Calculated properties

PBEsol gives an Au atom occupying a Pd lattice site (AuPd) in Hf$_{2}$PdSb$_{3}$ [P$\bar{4}$m2, no. 115] (1 out of 4) a density of states within about 0.4 eV of the Fermi level of 0.530 states/eV per atom.

LDA predicts that a K atom occupying a W lattice site (KW) in WAlO$_{4}$ [Cmmm, no. 65] (1 out of 4) has a density of states within about 0.4 eV of the Fermi level of 0.061 states/eV per atom.